DFT results

Q: What does optB88-vdW//rev-vdW-DF2 give for CHCCHO* dissociation to CHCCH* + O* at the (100) surface of rhodium (remark: not checked against measurements)?
A: The reaction energy (each species adsorbed separately) is 0.20 eV.